HfTiAuCu in P4mm, No. 99 by DFT-PBEsol => enthalpy of formation -0.34 eV/atom
BaSiF6 in Fm-3m, (110) surface, 12.1 Å film by DFT-PBEsol => electron affinity χ 2.24 eV
Cu₂PdSn in Pmn2₁, No. 31 by DFT-HSE06 => electronic density of states near the Fermi level (within about 0.4 eV) 0.277 states/eV per atom
Y6MoO12 in R-3, Hf substituting for Y, 1 in 12 by DFT (LDA) => net spin magnetisation per cell 0.999 μ_B
SrAg3Ga2 in C2/m, (110) surface, 4.1 Å film by r²SCAN+D4 => electronic density of states near the Fermi level (within about 0.2 eV) 0.559 states/eV per atom
(101̄0) Ba₂Pt₂Al surface in R3̄m, No. 166, 5.0 Å slab by DFT-r2SCAN (remark: doubtful: the cells may differ in a second way, such as a distortion that only some of them made, so their differences needn't come from the stated change) => work function φ 2.58 eV
Ba2GeP2 in P21/c, Sb substituting for Ge, 1 in 8 by DFT (LDA) => theoretical widest DOS gap near the Fermi level E_F 0.318 eV, theoretical energy gap between occupied and unoccupied states 0.000 eV
BaIr₈P₄ in P1̄, No. 2, Te dopant on a P site, 1 out of 8 by r²SCAN+SOC => electronic density of states near the Fermi level (within about 0.4 eV) 0.417 states/eV per atom
Co2FeAl in Fm-3m, Li substituting for Co, 12.5% Li by DFT-r2SCAN => cell length a 5.680 Å, ⟨d⟩ from the doped site to its 8 NNs 2.478 Å, ΔV/V (per-atom volumes) 1.216 %
RbMg₄Sb₃ in R3̄m, No. 166, neutral Mg-site vacancy (4-fold site), supercell size: 32 atoms, reference: pure elements by DFT-PBEsol => formation energy E_f 1.78 eV
barium disilicide in P6/mmm, No. 191, neutral native Ba interstitial, 36 atoms/cell by DFT-PBEsol => electronic density of states near the Fermi level (within about 0.4 eV) 0.485 states/eV per atom
(010) Cd₃SeTe₂ surface in Cc, No. 9, 13.5 Å slab by DFT-r2SCAN => electron affinity χ 4.08 eV
TiNbMoAl in P4mm, No. 99 by PET-OMat-S (machine-learned potential) => polycrystalline shear modulus in the Voigt-Reuss-Hill approximation 65.22 GPa, Hill-averaged Young's modulus 170.6 GPa, C11 242.4 GPa, C12 104.6 GPa, C13 111.7 GPa, C33 193.9 GPa
Fe5NiB6 in Amm2, neutral Fe vacancy (site 1 of 3), 36-atom cell, from the pure elements by DFT-PBEsol => formation energy E_f 1.91 eV
HfV₂P in Cmcm, No. 63, neutral vanadium-site vacancy, supercell size: 24 atoms, reference: pure elements by DFT-r2SCAN => formation energy E_f 2.98 eV
cubic cadmium peroxide in Pa3̄, No. 205, neutral O-site vacancy, 24-atom host supercell, Cd-rich regime by DFT-r2SCAN => formation energy E_f -0.48 eV